Simulation summary

[DFT (PBE)] MnFePt (I4mm): calculated density = 12.53 g cm⁻³, mean nearest-neighbour distance = 2.605 Å, unit-cell parameter a = 2.716 Å, c lattice constant = 10.99 Å, average of the 12 shortest interatomic distances from the Pt site = 2.705 Å
[DFT (PBE)] AsTaO4 (Pnna, no. 52): calculated density = 6.418 g cm⁻³, mean nearest-neighbour distance = 1.868 Å, unit-cell parameter a = 5.517 Å, lattice constant b = 11.85 Å, c lattice constant = 5.065 Å, average of the 2 shortest interatomic distances from the Ta site = 1.894 Å